| Crystal | Space group | Theory | Maximum Stoner product Iχ_0 |
|---|---|---|---|
| Pd3 Rh2 | #166 | linear response in LDA | 0.67 |